Calculated properties

With WC, we obtain for a neutral Te-on-Zn antisite (site 4 of 6) in Zn6S4SeTe (Cm) (36-atom cell) a computed ε(lowest unoccupied) − ε(highest occupied) of 0.180 eV.
With HSE06, we obtain for Mg₂Zn₃Te₅ (I4̄m2) a computed direct gap E_g,dir of 2.411 eV.
Calculations on Cr₈C₅P₃ (C2) with r²SCAN yield a DOS within ~0.4 eV of E_F of 0.535 states/eV per atom.
Calculations on chlorine substituting for carbon in niobium gallium carbide MAX phase (P6₃/mmc) (1-in-8 replacement) with r²SCAN (remark: doubtful: the cell may not be fully relaxed) yield a DOS within ~0.4 eV of E_F of 0.459 states/eV per atom.
With r²SCAN, we obtain for TaVSi(100) surface (P4/nmm) (t_film = 5.3 Å) a mean distance to the closest neighbouring atom of 2.512 Å, a z_max − z_min of the slab's atomic positions of 3.719 Å and a shortest interatomic distance of 2.436 Å.
Calculations on V₂CuGa(010) surface (P2₁/m) (t_film = 9.4 Å) with r²SCAN yield an electron work function of 3.94 eV.
With r2SCAN+D4, we obtain for CdHg₂Zn₂Te₅ (C2) a heat of formation of -0.40 eV atom⁻¹.
Calculations on SrLaCuTe₃(010) surface (P2₁/m) (t_film = 6.6 Å) with r2SCAN+D3(BJ)-ATM yield a computed E_gap of 1.07 eV.
With AM05, we obtain for CrB-type molybdenum monoboride a DOS within ~0.4 eV of E_F of 0.442 states/eV per atom.
Calculations on Bi2SSe2 (C2/m) with GW (G0W0 from r2SCAN) yield a computed maximum gap around the Fermi energy of 0.811 eV and a computed ε(lowest unoccupied) − ε(highest occupied) of 0.811 eV.
With r²SCAN, we obtain for the (100) surface of VPd7 (I4/mmm) (7.7 Å film) a specific surface energy of 1.80 J/m^2.
Calculations on CaMn₄Ge₆(001) surface (I4̄2m) (t_film = 4.4 Å) with HSE06 (remark: doubtful) yield an electron work function of 4.36 eV.